Computed values

r2SCAN predicts that GaSc2YO (P4/mmm, tetragonal) has a partial DOS of Y 4d states at EF per eV and Y atom of 0.89, a partial DOS of Sc 3d states at EF per eV and Sc atom of 1.04, a partial DOS of Ga 4s states at EF per eV and Ga atom of 0.004, a partial DOS of Ga 4p states at EF per eV and Ga atom of 0.077 and a partial DOS of O 2p states at EF per eV and O atom of 0.063. r2SCAN predicts that PdIrTa2 (P4/mmm, tetragonal) has a partial DOS of Ta 5d states at EF per eV and Ta atom of 0.92, a partial DOS of Ir 5d states at EF per eV and Ir atom of 0.33 and a partial DOS of Pd 4d states at EF per eV and Pd atom of 0.20. r2SCAN gives GaCuPdMn (F-43m, cubic) a partial DOS of Mn 3d states at EF per eV and Mn atom of 0.38, a partial DOS of Pd 4d states at EF per eV and Pd atom of 0.20, a partial DOS of Cu 3d states at EF per eV and Cu atom of 0.11, a partial DOS of Ga 4s states at EF per eV and Ga atom of 0.068 and a partial DOS of Ga 4p states at EF per eV and Ga atom of 0.46. r2SCAN+rVV10 gives Ag5In2Cl12 (C2/m) a partial DOS of Ag 4d states at EF per eV and Ag atom of 0.14, a partial DOS of In 5s states at EF per eV and In atom of 0.002, a partial DOS of In 5p states at EF per eV and In atom of 0.002 and a partial DOS of Cl 3p states at EF per eV and Cl atom of 0.073. r2SCAN gives FeMnY (Imma, orthorhombic) a partial DOS of Y 4d states at EF per eV and Y atom of 1.05, a partial DOS of Mn 3d states at EF per eV and Mn atom of 0.69 and a partial DOS of Fe 3d states at EF per eV and Fe atom of 1.09. r2SCAN gives Ga3RhSc2 (Fmmm, orthorhombic) a partial DOS of Sc 3d states at EF per eV and Sc atom of 0.62, a partial DOS of Rh 4d states at EF per eV and Rh atom of 0.43, a partial DOS of Ga 4s states at EF per eV and Ga atom of 0.011 and a partial DOS of Ga 4p states at EF per eV and Ga atom of 0.28. r2SCAN predicts that Rh9FeNb2 (P4/mmm, tetragonal) has a partial DOS of Nb 4d states at EF per eV and Nb atom of 0.35, a partial DOS of Fe 3d states at EF per eV and Fe atom of 0.35 and a partial DOS of Rh 4d states at EF per eV and Rh atom of 0.59. r2SCAN predicts that ZnCoFe14 (Cmmm, orthorhombic) has a partial DOS of Fe 3d states at EF per eV and Fe atom of 0.51, a partial DOS of Co 3d states at EF per eV and Co atom of 0.16 and a partial DOS of Zn 3d states at EF per eV and Zn atom of 0.012. r2SCAN gives Dy2B4C (Immm, orthorhombic) a partial DOS of Dy 5d states at EF per eV and Dy atom of 0.35, a partial DOS of B 2p states at EF per eV and B atom of 0.14 and a partial DOS of C 2p states at EF per eV and C atom of 0.17. r2SCAN gives Al8Fe4U (I4/mmm, tetragonal) a partial DOS of U 6d states at EF per eV and U atom of 0.36, a partial DOS of U 5f states at EF per eV and U atom of 1.23, a partial DOS of Fe 3d states at EF per eV and Fe atom of 0.72 and a partial DOS of Al 3p states at EF per eV and Al atom of 0.22. r2SCAN gives CuIr2Sc3 (P4/mmm, tetragonal) a partial DOS of Sc 3d states at EF per eV and Sc atom of 0.39, a partial DOS of Ir 5d states at EF per eV and Ir atom of 0.16 and a partial DOS of Cu 3d states at EF per eV and Cu atom of 0.12. r2SCAN predicts that AgLa3Si2 (Pnma, orthorhombic) has a partial DOS of La 5d states at EF per eV and La atom of 0.54, a partial DOS of La 4f states at EF per eV and La atom of 0.051, a partial DOS of Ag 4d states at EF per eV and Ag atom of 0.037 and a partial DOS of Si 3p states at EF per eV and Si atom of 0.13. r2SCAN predicts that Nb3CuAl3Si2 (P-62m) has a partial DOS of Nb 4d states at EF per eV and Nb atom of 1.11, a partial DOS of Cu 3d states at EF per eV and Cu atom of 0.10, a partial DOS of Al 3p states at EF per eV and Al atom of 0.16 and a partial DOS of Si 3p states at EF per eV and Si atom of 0.066. r2SCAN gives Zn5Cu4Sr2 (C2/m, monoclinic) a partial DOS of Sr 4d states at EF per eV and Sr atom of 0.69, a partial DOS of Cu 3d states at EF per eV and Cu atom of 0.076 and a partial DOS of Zn 3d states at EF per eV and Zn atom of 0.007. r2SCAN predicts that Rh4La2Ge3 (Cmce, orthorhombic) has a partial DOS of La 5d states at EF per eV and La atom of 0.41, a partial DOS of La 4f states at EF per eV and La atom of 0.061, a partial DOS of Rh 4d states at EF per eV and Rh atom of 0.39, a partial DOS of Ge 4s states at EF per eV and Ge atom of 0.030 and a partial DOS of Ge 4p states at EF per eV and Ge atom of 0.32. r2SCAN predicts that ZnGa4Al5 (Pmmm) has a partial DOS of Zn 3d states at EF per eV and Zn atom of 0.015, a partial DOS of Ga 4s states at EF per eV and Ga atom of 0.13, a partial DOS of Ga 4p states at EF per eV and Ga atom of 0.24 and a partial DOS of Al 3p states at EF per eV and Al atom of 0.24.